Simulation summary

rhombohedral Al3CuTi2 (space group R-3m, #166) | vdW-DF-cx | magnetization M: 0.08 μB/atom